With HSE06+D3(BJ), we obtain for rhombohedral Hf3SSe5 (R3, No. 146) a computed band gap of 1.3 eV.
With DSH, we obtain for LiScPtSi (F-43m) (+2% biaxial strain in the (001) plane) a computed lowest direct bandgap of 1.761 eV.
Calculations on orthorhombic InAl2P2As (Imm2, No. 44) with DFT-PBEsol (remark: without LO-TO splitting) yield a highest phonon wavenumber at q = 0 (without LO–TO splitting) of 429 cm^-1.
With PET-MAD-S 1.6 (machine-learned potential), we obtain for rhombohedral ordered In0.25Ga0.75As (R3m, No. 160) a formation energy per atom of -0.4 eV per atom.
Calculations on monoclinic Sc2AgF8 (C2/m, No. 12) with DFT-r2SCAN yield a lowest q = 0 optical phonon frequency ν_opt (minus sign if imaginary) of 67.92 cm^-1.
Calculations on trigonal Ti2Mo2S5Te3 (P3m1, No. 156) with r2SCAN+D3(BJ) yield a V/N of 21 Å3/atom.
Calculations on ZrRuPdGa (I-4m2) with DFT-PBEsol yield a formation energy per atom of -0.6 eV per atom.
Calculations on orthorhombic AgSbSe (Pnma, No. 62) with DFT-PBEsol yield a V/N of 28 Å3/atom.
Calculations on monoclinic Cu2ZnGeS3Te (Cm, No. 8) with SCAN (remark: doubtful: it includes the strain energy of another functional's geometry) yield a formation energy per atom of -0.4 eV per atom.
Calculations on rhombohedral Ca2RhAl3 (R-3m, No. 166) with DFT-r2SCAN yield a formation energy per atom of -0.6 eV per atom.
Calculations on rhombohedral ordered Sn0.2Ge0.4Si0.4 (R3m, No. 160) with r2SCAN-L (remark: doubtful: the gap is so narrow that the bands may be crossed or inverted) yield a computed band gap of 0.1 eV.
With B3PW91, we obtain for In5GaN6 (P3m1) a computed lowest direct bandgap of 1.192 eV.
With MACE-MPA-0 (machine-learned potential), we obtain for Mg3Cd4S5Se2 (R3m) a Voigt–Reuss–Hill shear modulus of 15.65 GPa, a Young's modulus (Voigt–Reuss–Hill average) of 42.42 GPa, an elastic stiffness coefficient c11 of 71.90 GPa, an elastic stiffness coefficient c12 of 43.23 GPa, an elastic stiffness coefficient c13 of 32.22 GPa and an elastic stiffness coefficient c33 of 80.33 GPa.
Calculations on tetragonal NbNiSi (I4/mmm, No. 139) (constrained to the ZrNiSi lattice) with DFT-r2SCAN yield a nearest-neighbor distance averaged over all atoms of 2.515 angstrom and a ⟨d⟩ from the Nb site to its 9 NNs of 2.812 angstrom.
With DFT-HSE06, we obtain for MgAl2SeS2Te (P1) a computed band gap of 3.2 eV.
Calculations on rhombohedral AuMnS2 (R-3m, No. 166) with DFT-r2SCAN (remark: doubtful: it relaxed to a cell whose proportions differ from the given one's by over 8%) yield a lowest q = 0 optical phonon frequency ν_opt (minus sign if imaginary) of 84.44 cm^-1.
With r2SCAN+SOC, we obtain for rhombohedral Li2TlAsI6 (R-3, No. 148) a formation energy per atom of -0.9 eV per atom.
Calculations on NaIn3P2Te2 (P-4m2) (-2% biaxial strain in the (001) plane) with vdW-DF3-opt1 (remark: doubtful: the gap is so narrow that the bands may be crossed or inverted) yield a computed band gap of 0.1 eV.
Calculations on tetragonal ZrZnGa2 (P4/mmm, No. 123) with DFT-HSE06 (remark: without LO-TO splitting) yield a highest phonon wavenumber at q = 0 (without LO–TO splitting) of 241 cm^-1.
Calculations on tetragonal ZrSi2Ge (I4/mmm, No. 139) (constrained to the ZrGa2Ge lattice) with DFT-HSE06 yield a computed band gap of 0.0 eV.
With EAM (force field), we obtain for orthorhombic PtNi5 (Cmmm, No. 65) a V/N of 11 Å3/atom.
With r2SCAN-L, we obtain for monoclinic Zn2CdGe3As6 (C2, No. 5) (remark: doubtful: it includes the strain energy of another functional's geometry) a formation energy per atom of -0.1 eV per atom.
With DFT-PBEsol, we obtain for rhombohedral Zr2CP (R-3m, No. 166) a Debye temperature from elastic constants of 585.3 K.
With PET-OMAD-S (machine-learned potential), we obtain for Ga4SnSb2Te (I-42m) a Voigt–Reuss–Hill shear modulus of 24.00 GPa, a Young's modulus (Voigt–Reuss–Hill average) of 61.27 GPa, an elastic stiffness coefficient c11 of 67.19 GPa, an elastic stiffness coefficient c12 of 35.86 GPa, an elastic stiffness coefficient c13 of 34.57 GPa and an elastic stiffness coefficient c33 of 66.37 GPa.